formula	space group	case	functional	remark	formation energy per atom [eV per atom]	experimental value
tetragonal RhCu2Al	P4/mmm, #123	-	PBEsol	-	-0.44	-
cubic Ru3RhN	Pm-3m, #221	-	LDA	-	0.16	-
orthorhombic Rb2Zn3GeAs4	C222, #21	-	PBEsol	-	-0.30	-
monoclinic CdZn2OTe2	Cm, #8	-	r²SCAN	-	-0.69	-
orthorhombic TiSi4C5	Imm2, #44	-	rSCAN	doubtful: it includes the strain energy of another functional's geometry	-0.28	-
orthorhombic SrSn6N8	Imm2, #44	-	PBE	doubtful: it includes the strain energy of another functional's geometry	0.28	-
ScBa2TaO6	P4/mmm	P4/mmm order with 67% unlike pairs	r²SCAN+rVV10	doubtful: it includes the strain energy of another functional's geometry	-3.58	-
Ta2C	Pbcn	-	PET-OMat-S (machine-learned potential)	-	-0.60	Ta2C (P-3m1): formation enthalpy = -51 kcal/mol (298 K)
Zn5S2SeTe2	C2221	-	LDA	-	-0.64	-
monoclinic Pb2MnMoO6	C2/m, #12	-	PBE+U	-	-1.85	-
Hf2Ti2TaN5	R3m	-	PBE	-	-1.56	-
trigonal CrW3CN3	P3m1, #156	-	PET-OMat-S (machine-learned potential)	-	-0.28	-
tetragonal BiTaSe4	I41/a, #88	-	PET-MAD-S 1.6 (machine-learned potential)	-	-0.45	-
CoS	P4/nmm	-	r²SCAN+rVV10	doubtful: it includes the strain energy of another functional's geometry	-0.43	CoS (P63/mmc): formation enthalpy = -20.2 kcal/mol (298 K)
hexagonal YNiPdAl3	P63/mmc, #194	-	PET-OMat-S (machine-learned potential)	-	-0.73	-
trigonal In3As2Sb	P3m1, #156	-	PBEsol	-	-0.13	-
rhombohedral Na2TaNbO6	R3, #146	-	r²SCAN+rVV10	-	-2.83	-
Mg3Cd3S5Se	P3m1	-	PET-OMAD-S (machine-learned potential)	-	-0.98	-
Na2LaLuS4	C2/m	-	MACE-MPA-0 (machine-learned potential)	-	-1.84	-
monoclinic Bi4SbO4I	C2/m, #12	-	LDA	-	-0.90	-
CaAl2HfO6	R32	-	PBE	-	-3.07	-
In2GaP2Sb	P3m1	-	LAK	doubtful: it includes the strain energy of another functional's geometry	-0.30	-
tetragonal W7Ru	P-4m2, #115	-	PBEsol	-	0.15	-
β-tritin tetranitride	-	-	PBE	doubtful: it includes the strain energy of another functional's geometry	0.49	-